DFT results

fluorosilicate glass (SiOF) with 7% F (modelled as Si36F8O68), reaction Si-F + H2 → Si-H + HF of one molecule with one Si-F bond, at one 1.59 Å bond picked for a low transition state, with the attacked Si bonded to F at 1.59, O at 1.60, O at 1.60 and O at 1.62 Å, and the leaving F to 1 Si, at the transition state | r2SCAN+rVV10 (remark: the glass is a bond-switching model) | Bader charge on the attacked Si atom 3.21 e | leaving F Bader charge -0.78 e | QTAIM charge of the molecule's attacking H atom -0.45 e | partial charge (Bader) on the transferred H 0.43 e
hydrogenated amorphous silicon nitride (SiN:H) with 20% H (modelled as Si44N62H26), reaction Si-H + H2 → Si-H + H2 of one molecule with one Si-H bond, at one 1.47 Å bond picked as typical, with the attacked Si bonded to 1 H and 3 N, and the leaving H to 1 Si, at the transition state | r2SCAN+rVV10 (remark: the glass is a bond-switching model; other bonds change too) | Bader charge on the attacked Si atom 3.01 e | leaving H Bader charge -0.45 e | QTAIM charge of the molecule's attacking H atom -0.43 e | partial charge (Bader) on the transferred H 0.10 e
organosilicate glass (SiCOH) with one methyl group to each Si (modelled as Si22C22O33H66), reaction Si-O + H2O → Si-OH + H-O of one molecule with one Si-O bond, at one 1.62 Å bond picked for a low transition state, with the attacked Si bonded to 3 O and 1 C, and the leaving O to 2 Si at an angle of 152° to the bond, before the molecule comes | r2SCAN+rVV10 (remark: the glass is a bond-switching model) | Bader charge on the attacked Si atom 3.16 e | leaving O Bader charge -1.65 e
Si52N56H16 supercell representing Si-rich amorphous SiN:H with 13 at% H, reaction Si-N + HF → Si-F + H-N of one molecule with one Si-N bond, at one 1.75 Å bond picked for a low transition state, with the attacked Si bonded to 3 N and 1 Si, and the leaving N to 3 Si at angles of 113° and 116° to the bond, in the product | r2SCAN+rVV10 (remark: the glass is a bond-switching model; the attacked bond doesn't fully break) | Bader charge on the attacked Si atom 2.35 e | leaving N Bader charge -2.02 e | Bader charge q of the F from the incoming molecule -0.88 e | partial charge (Bader) on the transferred H 0.46 e
hydrogenated amorphous silicon carbide (SiC:H) with 42% H (modelled as Si40C44H60), reaction Si-CH3 + H2O → Si-OH + CH4 of one molecule with one Si-CH3 bond, at one 1.89 Å bond picked for a low product, with the attacked Si bonded to 3 C and 1 Si, and the leaving C to 3 H and 1 Si at angles of 107°, 107° and 119° to the bond, in the product | r2SCAN+rVV10 (remark: the glass is a bond-switching model) | Bader charge on the attacked Si atom 2.17 e | Bader charge q of the O from the incoming molecule -1.46 e
Si27C18O45H54 supercell representing low-k OSG (SiCOH) with 2 terminal methyls per 3 Si, reaction Si-O + HCl → Si-Cl + H-O of one molecule with one Si-O bond, representative site, bond length 1.62 Å, first shell of attacked Si: 3 O + 1 C, first shell of leaving O: 2 Si at 150° to the bond, product-state value | r2SCAN+rVV10 (remark: the glass is a bond-switching model) | Bader charge on the attacked Si atom 3.07 e | leaving O Bader charge -1.48 e | Bader charge q of the Cl from the incoming molecule -0.76 e | partial charge (Bader) on the transferred H 0.66 e
amorphous SiCN:H dielectric whose H atomic fraction is 39% (represented by Si36N22C28H54), reaction Si-N + H2S → Si-SH + H-N of one molecule with one Si-N bond, at one 1.73 Å bond picked as typical, with the attacked Si bonded to 2 N and 2 C, and the leaving N to 1 H and 2 Si at angles of 121° and 123° to the bond, in the product | r2SCAN+rVV10 (remark: the glass is a bond-switching model; the attacked bond doesn't fully break) | Bader charge on the attacked Si atom 2.86 e | leaving N Bader charge -1.61 e | Bader charge q of the S from the incoming molecule -0.64 e | partial charge (Bader) on the transferred H 0.43 e
amorphous phase of HfSiO4, reaction Si-O + H2O → Si-OH + H-O of one molecule with one Si-O bond, at one typical 1.62 Å bond of the attacked SiO4 unit, leaving O shared by 2 Si with a bond angle of 133°, molecule adjacent prior to reaction | r2SCAN+rVV10 (remark: a learned potential made the glass) | Bader charge on the attacked Si atom 3.25 e | leaving O Bader charge -1.63 e | Bader charge q of the O from the incoming molecule -1.25 e | partial charge (Bader) on the transferred H 0.64 e
amorphous SiO2 of ordinary density, built by bond switching, reaction Si-O + NH3 → Si-NH2 + H-O of one molecule with one Si-O bond, at one 1.61 Å bond picked as typical, with the attacked Si bonded to 4 O, and the leaving O to 2 Si at an angle of 132° to the bond, in the product | r2SCAN+rVV10 (remark: the glass is a bond-switching model; the attacked bond doesn't fully break) | Bader charge on the attacked Si atom 3.24 e | leaving O Bader charge -1.48 e | Bader charge q of the N from the incoming molecule -1.65 e | partial charge (Bader) on the transferred H 0.66 e
low-k organosilicate glass (SiCOH) with a 1:3 CH3:Si ratio (Si30C10O55H30 supercell), reaction Si-O + H2O → Si-OH + H-O of one molecule with one Si-O bond, product state for one 1.62 Å Si–O bond chosen for a low-energy transition state, attacked Si bonded to 4 O, leaving O bonded to 2 Si with a bond angle of 122° | r2SCAN+rVV10 (remark: the glass is a bond-switching model) | Bader charge on the attacked Si atom 3.25 e | leaving O Bader charge -1.46 e | Bader charge q of the O from the incoming molecule -1.50 e | partial charge (Bader) on the transferred H 0.65 e
SiCO glass without hydrogen (carbon content 9 at.%, represented by Si42C10O64), reaction Si-O + H2O → Si-OH + H-O of one molecule with one Si-O bond, single site picked for low TS energy, d(Si–O) = 1.67 Å, attacked Si coordination 4 O, leaving O coordination 2 Si, ∠Si–O–Si = 133°, results at the TS | r2SCAN+rVV10 (remark: the glass is a bond-switching model) | Bader charge on the attacked Si atom 3.26 e | leaving O Bader charge -1.53 e | Bader charge q of the O from the incoming molecule -1.38 e | partial charge (Bader) on the transferred H 0.66 e
amorphous Si2N2O, reaction Si-O + H2 → Si-H + H-O of one molecule with one Si-O bond, at one 1.63 Å bond picked for a low transition state, with the attacked Si bonded to 3 O and 1 N, and the leaving O to 2 Si at an angle of 120° to the bond, at the transition state | r2SCAN+rVV10 (remark: a learned potential made the glass; the attacked bond doesn't fully break) | Bader charge on the attacked Si atom 3.16 e | leaving O Bader charge -1.55 e | QTAIM charge of the molecule's attacking H atom -0.50 e | partial charge (Bader) on the transferred H 0.44 e
SiOₓ glass (x = 1.75, simulated as Si40O70), reaction Si-O + H2O → Si-OH + H-O of one molecule with one Si-O bond, at one 1.64 Å bond picked for a low transition state and for a low product, with the attacked Si bonded to 3 O and 1 Si, and the leaving O to 2 Si at an angle of 139° to the bond, at the transition state | r2SCAN+rVV10 (remark: the glass is a bond-switching model) | Bader charge on the attacked Si atom 2.56 e | leaving O Bader charge -1.56 e | Bader charge q of the O from the incoming molecule -1.43 e | partial charge (Bader) on the transferred H 0.67 e
SiOₓ glass (x = 1.5, simulated as Si44O66), reaction Si-O + HF → Si-F + H-O of one molecule with one Si-O bond, at one 1.66 Å bond picked for a low transition state, with the attacked Si bonded to 3 O and 1 Si, and the leaving O to 2 Si at an angle of 121° to the bond, with the molecule beside it, before it reacts | r2SCAN+rVV10 (remark: the glass is a bond-switching model) | Bader charge on the attacked Si atom 2.24 e | leaving O Bader charge -1.63 e | Bader charge q of the F from the incoming molecule -0.80 e | partial charge (Bader) on the transferred H 0.76 e
amorphous SiCN:H dielectric whose H atomic fraction is 21% (represented by Si46N32C26H28), reaction Si-C + HF → Si-F + H-C of one molecule with one Si-C bond, at one 1.96 Å bond picked for a low transition state, with the attacked Si bonded to 1 N and 3 C, and the leaving C to 4 Si at angles of 85°, 110° and 132° to the bond, in the product | r2SCAN+rVV10 (remark: the glass is a bond-switching model) | Bader charge on the attacked Si atom 2.90 e | leaving C Bader charge -2.15 e | Bader charge q of the F from the incoming molecule -0.87 e | partial charge (Bader) on the transferred H 0.07 e
amorphous phase of MgSiO3, reaction Si-O + H2O → Si-OH + H-O of one molecule with one Si-O bond, at one 1.71 Å bond picked for a low product, with the attacked Si bonded to 4 O, and the leaving O to 2 Si and 1 Mg at angles of 112° and 112° to the bond, before the molecule comes | r2SCAN+rVV10 (remark: a learned potential made the glass) | Bader charge on the attacked Si atom 3.22 e | leaving O Bader charge -1.67 e